Calculated properties

Task: estimate the HSE06+D3 result for a 2D slab of trigonal Y2CI2 (P-3m1) (layer count 3).
Answer: computed minimum vertical band gap 1.605 eV